r²SCAN shifted to the HSE06 gap gives rhombohedral AgCu3O2 (#166) a calculated onset above band gap of 0.03 eV, an onset of direct absorption at 10 per μm of 3.13 eV, a direct absorption at 589 nm of 2.7 per μm and an efficiency of an ideal solar cell 0.5 μm thick by direct absorption of 22.3 %.
r²SCAN+rVV10 shifted to the HSE06 gap gives monoclinic MnPSe3 (#12) a calculated onset above band gap of 0.14 eV, an onset of direct absorption at 10 per μm of 2.90 eV, a direct absorption at 589 nm of 0.00 per μm and an efficiency of an ideal solar cell 0.5 μm thick by direct absorption of 13.5 %.
r²SCAN shifted to the HSE06 gap + SOC gives monoclinic Pb3Pa2Se8 (#12) a calculated onset above band gap of 0.51 eV, an onset of direct absorption at 10 per μm of 2.38 eV, a direct absorption at 589 nm of 4.4 per μm and an efficiency of an ideal solar cell 0.5 μm thick by direct absorption of 19.4 %.
r²SCAN+rVV10 shifted to the HSE06 gap gives trigonal CsLiRuCl6 (#149) a calculated onset above band gap of 0.06 eV, an onset of direct absorption at 10 per μm of 1.86 eV, a direct absorption at 589 nm of 3.3 per μm and an efficiency of an ideal solar cell 0.5 μm thick by direct absorption of 12.0 %.
r²SCAN+rVV10 shifted to the HSE06 gap gives monoclinic AgCdAlTe3 (#8) a calculated onset above band gap of 0.28 eV, an onset of direct absorption at 10 per μm of 2.79 eV, a direct absorption at 589 nm of 3.2 per μm and an efficiency of an ideal solar cell 0.5 μm thick by direct absorption of 26.1 %.
r²SCAN+rVV10 shifted to the HSE06 gap gives triclinic C13H12Br2N4OZn (#2) a calculated onset above band gap of 0.06 eV, an onset of direct absorption at 10 per μm of 2.51 eV, a direct absorption at 589 nm of 0.00 per μm and an efficiency of an ideal solar cell 0.5 μm thick by direct absorption of 11.3 %.
r²SCAN+rVV10 shifted to the HSE06 gap gives monoclinic PtTeIBr (#11) a calculated onset above band gap of 0.70 eV, an onset of direct absorption at 10 per μm of 1.28 eV, a direct absorption at 589 nm of 53 per μm and an efficiency of an ideal solar cell 0.5 μm thick by direct absorption of 5.8 %.
r²SCAN+rVV10 shifted to the HSE06 gap gives AuSeO3 (P-1) a calculated onset above band gap of 0.19 eV, an onset of direct absorption at 10 per μm of 2.64 eV, a direct absorption at 589 nm of 0.00 per μm and an efficiency of an ideal solar cell 0.5 μm thick by direct absorption of 12.0 %.